DFT results

| Formula | Space group | System | Method | Remark | Result |
|---|---|---|---|---|---|
| TiN | Fm-3m | Al on Ti's site, rich limits set by the pure elements or spontaneous vacancies, ignoring other compounds | optB86b-vdW on r2SCAN geometries | not checked against measurements | solution energy (Ti-rich, Al from bulk Al) 0.70 eV; solution energy (N-rich, Al from bulk Al) -1.81 eV |
| interstitial La in amorphous SiO2 | - | charge +3, Fermi level at mid-gap, mean over cells' lowest sites | DD-PBE0 on r2SCAN geometries | not checked against measurements; a learned potential made the glass | solution energy (against a free La atom) -5.63 eV |